DFT results

compound  symmetry  method  result
orthorhombic Ti$_{3}$Al$_{5}$  Pmmm, #47  r²SCAN  calculated density 3.66 g/cm^3; signed distance to the hull of all other phases (positive above) 14 meV per atom; E$_{coh}$ 4.45 eV/atom; electronic density of states at the Fermi level N(E$_{F}$) 0.52 per eV per atom
trigonal KYHf$_{2}$Te$_{2}$O$_{12}$  P$\bar{3}$, #147  r²SCAN  calculated density 5.85 g/cm^3; signed distance to the hull of all other phases (positive above) 62 meV per atom; E$_{coh}$ 5.59 eV/atom